DFT results

At the DFT-HSE06 level, a (10-10)-oriented film of YPt2Sn (roughly 12 Å in thickness, outermost Pt sites occupied by Au) shows a density of electronic states g(E) within roughly 0.2 eV on either side of the Fermi level of 0.384 states/eV per atom. At the r2SCAN+D3(BJ)-ATM level, the (100) surface of Rh5Ge3 (space group Pbam) (10.8 Å film) shows a density of electronic states g(E) within roughly 0.2 eV on either side of the Fermi level of 0.633 states/eV per atom. According to HISS, the (11-20) Fe2CoNi surface (space group #160) (d_slab = 3.7 Å) has a density of electronic states g(E) within roughly 0.2 eV on either side of the Fermi level of 0.145 states/eV per atom, a spin polarization near EF of 30.95 % and a largest local magnetic moment (spin contribution) of 3.285 μB. At the DFT-HSE06 level, Mn2Fe3Al3 (space group #71) shows a density of electronic states g(E) within roughly 0.2 eV on either side of the Fermi level of 0.311 states/eV per atom.